Computed values

## HfO2 in the centrosymmetric, antipolar orthorhombic Pbca structure, clamped to the polar phase's (111) plane at -2% biaxial strain, in its own lowest orientation
DFT (PBEsol) results
remark: not checked against measurements
ΔE relative to the polar Pca2_1 film: -22.8 meV per formula unit

## Cu vacancy in the (100) surface of fcc Cu, in a larger cell of 175 sites, ideal cut
DFT (PBEsol) results
remark: not checked against measurements
formation energy with respect to the bulk: 0.58 eV

## amorphous Al2O3 with 7.2 OH per nm², reaction O-H* + GaMe3 → O-GaMe2* + CH4 (GaMe3 = trimethylgallium), 1.11 nm² cell, gas at 10 Pa
transition-state theory on ωB97M-V//r2SCAN+rVV10 results
remark: r2SCAN+rVV10 missed its lab check on sticking probabilities; one patch of a glass that a learned potential made; the slab has a lower form
common logarithm of the rate coefficient for the reverse process (per second) at 250 °C: -5.1
log10 of the reaction probability at 250 °C: 0.0

## a-InGaZnO (In:Ga:Zn = 1:4:1), O atom (bonded to 1 In, 1 Ga and 1 Zn at 1.87 to 2.14 Å), defect-free, quenched sample 1
r2SCAN meta-GGA results
remark: such values missed their lab check; a learned potential made the glass
¹⁷O quadrupole coupling constant (C_Q): 5.01 MHz
electric-field-gradient (EFG) asymmetry η: 0.58

## monoclinic HfO2(001)/amorphous SiO2 stack, O atom (bonded to 2 Si at 1.63 to 1.64 Å with an angle of 134°; 5.4 Å from the defect's centre; 3.6 Å into the amorphous SiO2 from the interface) at an O vacancy (charge 0; 0.5 Å into the monoclinic HfO2 from the interface) in a stack
r2SCAN ΔSCF on HSE06 geometries results
remark: atoms' shifts narrowly missed their lab check; one small model of the interface; includes this model's interface dipole
O 1s core-electron binding energy (CEBE) minus its mean inside the monoclinic HfO2 without the defect: 1.66 eV

## 180° DW on (21-30) in wurtzite-type ZnS, an IDB* with a kink every 2½ cells, whose step moves those kinks, at +4% biaxial strain across the polar axis
r2SCAN+rVV10 results
remark: not checked against measurements; small changes of the gap are unreliable
calculated bandgap energy (of a single domain, on the supercell's k-mesh): 2.47 eV
calculated bandgap energy (with the walls, on the supercell's k-mesh): 2.45 eV
valence band maximum relative to that of a single domain: 0.02 eV
conduction band edge relative to a single domain's: 0.01 eV

## 180° DW on (10-10) in wurtzite-type Ga0.870Sc0.130N, the zigzag inversion boundary IDB*, one random arrangement of 216 sites
r2SCAN+rVV10 results
remark: not checked against measurements
domain wall energy: 277 mJ/m²
mean DW migration barrier, planar wall, per step: 502 mJ/m²

## hydrogen-passivated Si0.5Ge0.5(100)-2×1 surface (one H on each dimer atom), Hf atom (in C9H24HfN3; bonded to 3 N, and to Si of the surface) of the adsorbed product of the step Si-H* + Hf(NEtMe)4 → Si-Hf(NEtMe)3* + HNEtMe, coverage 0.82 per nm²
PBEsol ΔSCF on r2SCAN+rVV10 geometries results
remark: not checked against measurements; one random arrangement of the alloy; the product may have lower forms; less sure for a transition metal in a compound
Hf 4f7/2 binding energy shift relative to Hf bonded to 4 N in gas-phase Hf(NEtMe)4: -0.11 eV

## H interstitial defect in the vicinity of the orthorhombic Hf0.5Zr0.5O2(100)/a-Al2O3 interface, 2.5 Å into the amorphous Al2O3 from interface 2, bonded to 1 O at charge +1, bonded to 2 Al at charge -1, Fermi level at the VBM of orthorhombic Hf0.5Zr0.5O2, against H2 molecules
r2SCAN meta-GGA results
remark: one site in one model; not checked against measurements
formation energy (q = +1): -2.49 eV
formation energy (q = 0): 2.60 eV
formation energy (q = -1): 3.67 eV

## gaseous AlH(NH3), name: amminehydridoaluminium
CCSD(T)//ωB97X-D3(BJ) results
remark: not checked against measurements
vertical ionization potential: 6.90 eV
first adiabatic ionization energy: 6.59 eV

## Al(NH3) + H⁺ + 2e⁻ channel in the electron ionization of gas-phase AlH(NH3)
PBE0-D3(BJ)//ωB97X-D3(BJ) results
remark: not checked against measurements; a structure keeps a stray imaginary mode
thermodynamic threshold energy at 0 K: 16.53 eV

## a-InGaZnO4, O atom (bonded to 2 Ga and 2 Zn at 1.96 to 2.09 Å), defect-free, quenched sample 6
HSE06 on r2SCAN geometries results
remark: such values missed their lab check; a learned potential made the glass
¹⁷O quadrupole coupling constant (C_Q): 4.18 MHz

## pair of neutral Fe and Pd atoms in vacuum, lowest electronic state found, relative to the separate atoms
scalar-relativistic r2SCAN results
remark: not checked against measurements
pair interaction energy at an interatomic distance of 0.3 Å: 7712.7 eV
pair interaction energy at an interatomic distance of 0.35 Å: 5181.2 eV
pair interaction energy at an interatomic distance of 0.4 Å: 3600.5 eV
pair interaction energy at an interatomic distance of 0.45 Å: 2577.3 eV
pair interaction energy at an interatomic distance of 0.5 Å: 1896.2 eV
pair interaction energy at an interatomic distance of 0.6 Å: 1017.1 eV

## an isolated pair of neutral Mg and K atoms, lowest electronic state found, relative to the separate atoms
scalar-relativistic MP2 results
remark: not checked against measurements
pair interaction energy at an interatomic distance of 2.6 Å: 1.110 eV
pair interaction energy at an interatomic distance of 2.8 Å: 0.671 eV
pair interaction energy at an interatomic distance of 3 Å: 0.385 eV
pair interaction energy at an interatomic distance of 3.25 Å: 0.174 eV
pair interaction energy at an interatomic distance of 3.5 Å: 0.067 eV

## CF3⁻ + SiH fragmentation channel of gas-phase SiH(CF3)⁻
ωB97M-V//ωB97X-D3(BJ) results
remark: not checked against measurements
dissociation energy at 0 K: 2.95 eV

## Mo(110), with half a layer of O in threefold hollows (2×1), one impact of a neutral 25 eV Ar atom, incident along the normal, on a line that passes 0.72 Å from O 1.1 Å above the top and 0.97 Å from Mo 0.1 Å below the top, slab at 0 K, depths below the host's highest atom, negative above it
r2SCAN molecular dynamics results
remark: one trajectory, not a mean
rise in potential energy 1.2 fs into the simulation: -0.02 eV
rise in potential energy 7.1 fs into the simulation: 0.13 eV
rise in potential energy 13.1 fs into the simulation: 1.59 eV
rise in potential energy 19.5 fs into the simulation: 6.64 eV
rise in potential energy 29.1 fs into the simulation: 12.74 eV
rise in potential energy 36.9 fs into the simulation: 14.12 eV

## an isolated pair of neutral Co and Lu atoms, lowest electronic state found, head-on collision, by centre-of-mass energy
scalar-relativistic CCSD(T) results
remark: not checked against measurements; less sure, as one determinant describes the pair poorly
distance of closest approach at 3 eV: 1.573 Å
distance of closest approach at 10 eV: 1.431 Å
distance of closest approach at 30 eV: 1.254 Å
distance of closest approach at 100 eV: 1.034 Å
distance of closest approach at 300 eV: 0.836 Å

## In_i in amorphous Ta2O5, charge +3, mean over cells' lowest sites
r2SCAN meta-GGA results
remark: this method missed its lab check; a learned potential made the glass
distance between In and the closest atom: 2.06 Å

## 4H-carborundum, Y atom occupying a C lattice site, 4H polytype, quasi-cubic (k) C site, charge +2, 1 unpaired electron, Y relaxed off the site
DFT (PBEsol) results
remark: from a small supercell, whose images affect the defect strongly
Y···Si contact distance for the 3rd to 4th closest of the Si atoms adjacent to Y or to its site before relaxation: 2.67 Å
Y–Si bond-stretching force constant (3rd to 4th closest Si atoms among the neighbours of Y and of its original site): 7.6 eV/Å²

## gaseous Pd(O2CH), name: (formato)palladium
ωB97M-V without VV10//ωB97X-D3(BJ) results
remark: not checked against measurements
electronic contribution to the mean static polarizability: 6.46 Å3

## CH2N on the Ru/Si-terminated CsCl-type RuSi(110) surface
rev-vdW-DF2 results
minimum adsorbate–surface C–Ru distance: 2.22 Å
minimum adsorbate–surface N–Si distance: 1.78 Å
minimum adsorbate–surface N–Ru distance: 2.10 Å
length of the longest C-H bond within the adsorbed species: 1.10 Å
C–N bond distance in the adsorbate: 1.37 Å

## the aqueous cleavage of the Si-N bond of Si(NHSiH3)2F-NHSiH3 (a cluster model of silicon nitride) by HF2⁻ with NH4⁺, 3 further explicit waters, etchant at 1 mol/L, its parts already together, associative path
ωB97M-V/SMD//B3LYP-D4 results
remark: this method missed its lab check; ωB97M-V's Si-N barriers are far below those from measured etch rates
Gibbs free energy barrier at 25 °C (largest rise from the reactants or any preceding minimum): 49.1 kJ/mol
per-bond log10 TST rate (rate in s⁻¹) for 1 M preassociated etchant at T = 25 °C: 4.2

## pristine Ru(0001), tetrakis(dimethylamido)hafnium adsorbed on a full inhibitor layer of methanesulfonic acid (bound by MeSO3H → CH3SO3* + ½ H2; 5.7 per nm²), 1.57 nm² cell
transition-state theory on r2SCAN+rVV10 results
remark: not checked against measurements; with estimated vibrations
log10 of the molecular desorption rate constant in s⁻¹ at 150 °C: 12.0

## nitrogen substituting for oxygen in amorphous indium zinc oxide with In:Zn = 2:1, at an O site originally bonded to Zn at 2.09 Å, In at 2.15 Å, In at 2.17 Å, In at 2.21 Å
HSE06 (relaxed in HSE06) results
remark: a learned potential made the glass; not checked against measurements, and a related check on crystals missed; one site in one model; the glass itself moved as HSE06 relaxed it
incorporation energy of ½N2 into the O vacancy (initial charge +2, final charge -1, Fermi energy at the CBM, negative if exothermic): 1.23 eV

## second transition state in the aqueous cleavage of the Si-O bond of Si(OH)2(O⁻)-OSiH3 (a cluster model of SiO2 in an alkali) by water (helped by H3PO4), 3 further explicit waters, etchant at 1 mol/L, associative path; at this point: H transfer
ωB97M-V/SMD//B3LYP-D4 results
Si–O(leaving group) Wiberg bond index: 0.56
IAO atomic charge at the Si centre: 1.87 e
IAO charge on the leaving O: -1.04 e

## a-InGaZnO (In:Ga:Zn = 2:2:1), O atom (bonded to 2 In and 2 Ga at 1.90 to 2.33 Å), defect-free, quenched sample 1
LAK on r2SCAN geometries results
remark: such values missed their lab check; a learned potential made the glass
¹⁷O quadrupole coupling constant (C_Q): -1.76 MHz

## gas-phase dissociative electron attachment e⁻ + CH2SiMe3 → CH3Si(CH)(CH3)2 + H⁻, parent molecule: trimethylsilylmethyl radical
PBE0-D3(BJ)//ωB97X-D3(BJ) results
remark: not checked against measurements
thermodynamic threshold energy at 0 K: 3.71 eV

## LaF3(0001), reaction La* + F* + Zn(C2H5)2(g) → La(C2H5)* + ZnF(C2H5)(g) at a top La atom (originally bonded to 9 F), 1.33 nm² cell
ωB97M-V//r2SCAN+rVV10 results
remark: not checked against measurements
reaction energy of ligand uptake: 1.70 eV

## gas-phase reaction ZrCl3(dmae) → ZrCl3 + dmae, dmae: 2-dimethylaminoethoxo
PBE0-D3(BJ) results
Zr-L bond length in the reactant (L = leaving ligand, bound through O): 1.927 Å
Zr-L bond length in the reactant (L = leaving ligand, bound through N): 2.512 Å
summed Wiberg-Mayer bond order to the departing ligand: 1.27
total Bader charge of the departing ligand in the reactant complex: -0.52 e
electronic bond dissociation energy without fragment relaxation: 613 kJ/mol

## fluorinated β-Ga2O3(010), with 11.6 F per nm², reaction Ga(OiPr)* + F* + iPrOH(g) → Ga(OiPr)2* + HF(g) at a top Ga atom (originally bonded to 3 F and 2 O), 1.37 nm² cell
r2SCAN+rVV10 results
remark: not checked against measurements; a state may be metastable; the surface is metastable, as it has a lower form
reaction energy of ligand uptake: -0.05 eV

## gaseous TaCl2(OMe), name: dichloro(methoxo)tantalum
ωB97M-V//ωB97X-D3(BJ) results
remark: spin-contaminated
multiplicity of the electronic ground state: 1

## layer of atomic F on the Al/Ir-terminated IrAl(110) surface, 9.8 F atoms/nm²
r2SCAN+rVV10 on rescaled rev-vdW-DF2 geometries results
remark: the same calculation in rev-vdW-DF2 missed its lab check on pure metals; the layer reconstructs the surface, and other reconstructions may be lower
mean adsorption energy per F atom (F taken from gaseous HF minus ½ H2, negative if exothermic): -0.92 eV